Simulation summary

[DFT-r2SCAN] CuSbSe2 (#62), on the lattice of CuSbS2: computed band gap = 0.5 eV; vs experiment: unstrained CuSbSe2 (Pnma): optical gap = 1.05 eV
[DFT (LDA)] Mg2Ge (P-62m): density of states within about 0.2 eV of the Fermi energy = 0.235 states/eV per atom